{"formula": "MoY₃O₆", "sg": "R3̄", "xc": "WC", "maximum spin magnetic moment on a single atom [μB]": 2.346}
{"formula": "FeAsF₆", "sg": "R3̄", "xc": "HSE06 hybrid DFT", "remark": "not the ground state", "maximum spin magnetic moment on a single atom [μB]": 4.265}
{"formula": "CoFCl", "sg": "P2₁/m", "xc": "PBEsol+SOC", "maximum spin magnetic moment on a single atom [μB]": 2.572, "maximum on-site orbital magnetic moment (absolute value) [μB]": 0.218}
{"formula": "Ni₂CoBa₆Ge₃", "sg": "Cm", "xc": "HSE06 hybrid DFT", "remark": "doubtful", "maximum spin magnetic moment on a single atom [μB]": 2.009, "formation energy referenced to the R3m phases of Ba₂NiGe and Ba₂CoGe [meV per atom]": 4.234}
{"formula": "V₂Ni₂ZnO₈", "sg": "Cmce", "xc": "LDA+U", "maximum spin magnetic moment on a single atom [μB]": 1.687}
{"formula": "Na3MnH6", "sg": "R-3", "case": "-3.6% biaxial strain in the (11-20) plane", "xc": "DFT (PBEsol)", "maximum spin magnetic moment on a single atom [μB]": 1.662, "energy difference ΔE with respect to the unstrained lattice [meV per atom]": 5.788, "mean in-plane normal stress in the tension-positive convention [GPa]": -2.648}
{"formula": "VTe2", "sg": "P-3m1", "xc": "HSE12", "maximum spin magnetic moment on a single atom [μB]": 1.979}
{"formula": "MoNaCsCl₆", "sg": "P312", "case": "+2.4% biaxial strain in the (0001) plane", "xc": "r2SCAN+rVV10", "maximum spin magnetic moment on a single atom [μB]": 1.523}
{"formula": "MnMg₄Se₂Te₃", "sg": "Imm2", "case": "on the lattice of Cd4MnSe2Te3", "xc": "DFT (PBEsol)", "maximum spin magnetic moment on a single atom [μB]": 4.394}
{"formula": "V₃S₂Se₃Te", "sg": "Cm", "xc": "r2SCAN+D3(BJ)", "maximum spin magnetic moment on a single atom [μB]": 1.064}
{"formula": "La2FeAlO6", "sg": "I4/m", "case": "+3% biaxial strain in the (001) plane, other dimensions held", "xc": "r2SCAN+rVV10", "remark": "not the ground state", "maximum spin magnetic moment on a single atom [μB]": 4.036, "energy difference ΔE with respect to the unstrained lattice [meV per atom]": 25.67, "mean in-plane normal stress in the tension-positive convention [GPa]": 11.04}
{"formula": "NdTeF", "sg": "Cmme", "xc": "DFT (PBEsol)", "maximum spin magnetic moment on a single atom [μB]": 3.018}
{"formula": "HfVBr6", "sg": "P-31m", "xc": "HISS", "maximum spin magnetic moment on a single atom [μB]": 2.648}
{"formula": "Co2GeS4", "sg": "I-42m", "xc": "TASK", "maximum spin magnetic moment on a single atom [μB]": 2.015}
{"formula": "AlCoMn₂", "sg": "F4̄3m", "case": "+1% uniaxial strain along [001]", "xc": "WC", "maximum spin magnetic moment on a single atom [μB]": 3.347}
{"formula": "ZnMn₃S₂Te₂", "sg": "Pm", "case": "+1.2% shear strain between [001] and [010]", "xc": "r2SCAN meta-GGA", "maximum spin magnetic moment on a single atom [μB]": 4.387, "energy difference ΔE with respect to the unstrained lattice [meV per atom]": 0.136, "shearing stress (τ) [GPa]": 0.148}
{"formula": "SnCrO₄", "sg": "Cmmm", "xc": "r2SCAN meta-GGA", "remark": "doubtful: the cells may be in different spin or electronic states, so their differences needn't come from the stated change", "maximum spin magnetic moment on a single atom [μB]": 1.971}
{"formula": "ordered NiZr₀.₅Ti₀.₅O₃", "sg": "R3", "xc": "optB88-vdW", "maximum spin magnetic moment on a single atom [μB]": 1.538}
{"formula": "BaVF6", "sg": "R-3m", "xc": "r2SCAN meta-GGA", "maximum spin magnetic moment on a single atom [μB]": 0.840}
{"formula": "CuNiC₄N₄", "sg": "Cmcm", "xc": "rev-vdW-DF2+U", "maximum spin magnetic moment on a single atom [μB]": 0.684}
{"formula": "RuSr₂BO₆", "sg": "Fm3̄m", "xc": "HSE12s", "remark": "not the ground state", "maximum spin magnetic moment on a single atom [μB]": 1.814}
{"formula": "VSn3", "sg": "I4/mmm", "xc": "HISS", "remark": "doubtful: differences from other cells or methods may come from unequal k-meshes, smearings or other settings", "maximum spin magnetic moment on a single atom [μB]": 3.159}
{"formula": "Mn₃Al₂Hf", "sg": "P4/mmm", "xc": "rev-vdW-DF2+SOC", "remark": "doubtful: the result may owe much to the strain of another method's geometry", "maximum spin magnetic moment on a single atom [μB]": 2.648}
{"formula": "RuSrTeO₆", "sg": "P312", "case": "-2.4% uniaxial strain along [0001], other dimensions held", "xc": "BEEF-vdW", "maximum spin magnetic moment on a single atom [μB]": 1.471, "energy difference ΔE with respect to the unstrained lattice [meV per atom]": 3.182, "uniaxial stress (tension positive) [GPa]": -2.509}